Task: estimate the optB86b-vdW result for HfNbSe4 (space group C2/m).
Answer: mean density of states in a window of roughly ±0.2 eV centred on EF 0.425 states/eV per atom

Task: estimate the DFT-r2SCAN result for MoWO5 (space group Amm2).
Answer: mean density of states in a window of roughly ±0.2 eV centred on EF 0.302 states/eV per atom

Q: What does DFT-PBE give for L12 Fe3Pt (space group Pm-3m) (-2.4% equibiaxial strain in (001))?
A: The mean density of states in a window of roughly ±0.2 eV centred on EF is 1.107 states/eV per atom, the mean Fermi velocity ⟨vF⟩ is 3.128 10⁵ m/s, the DOS spin polarization near EF is -46.24 % and the maximum atom-resolved spin moment is 2.663 μ_B.
Measurements on unstrained Fe3Pt (ordered fcc, Pm-3m) find an ordered moment of 2.7 μB (for Fe).

Q: What does DFT (LDA) give for BiSbTe3 (space group Cm) (remark: doubtful)?
A: The mean density of states in a window of roughly ±0.2 eV centred on EF is 0.058 states/eV per atom.